{"compound": "Hf₄N", "space_group": "C2/m", "method": "r2SCAN meta-GGA", "surface energy of the lowest termination of the easiest face [J/m²]": 2.01, "work function of the lowest termination of the easiest face [eV]": 4.23}
{"compound": "FeCoSn₄", "space_group": "I422", "method": "r2SCAN meta-GGA", "surface energy of the lowest termination of the easiest face [J/m²]": 0.45, "work function of the lowest termination of the easiest face [eV]": 4.34}
{"compound": "Hf₂Ta₂VAlC₄", "space_group": "P6₃/mmc", "method": "r2SCAN meta-GGA", "surface energy of the lowest termination of the easiest face [J/m²]": 1.63, "work function of the lowest termination of the easiest face [eV]": 4.03}
{"compound": "Y₃C₂", "space_group": "P3̄m1", "method": "r2SCAN+rVV10", "surface energy of the lowest termination of the easiest face [J/m²]": 0.67, "work function of the lowest termination of the easiest face [eV]": 3.67}
{"compound": "HfRh3B", "space_group": "Pm-3m", "method": "r2SCAN meta-GGA", "surface energy of the lowest termination of the easiest face [J/m²]": 1.80, "work function of the lowest termination of the easiest face [eV]": 5.46}
{"compound": "NiRhSn4", "space_group": "I422", "method": "r2SCAN meta-GGA", "surface energy of the lowest termination of the easiest face [J/m²]": 0.52, "work function of the lowest termination of the easiest face [eV]": 4.40}
{"compound": "Zr₄Pt₂N", "space_group": "Fd3̄m", "method": "r2SCAN meta-GGA", "surface energy of the lowest termination of the easiest face [J/m²]": 1.77, "work function of the lowest termination of the easiest face [eV]": 2.97}
{"compound": "YHf2N3", "space_group": "P-3m1", "method": "r2SCAN meta-GGA", "surface energy of the lowest termination of the easiest face [J/m²]": 1.54, "work function of the lowest termination of the easiest face [eV]": 1.77}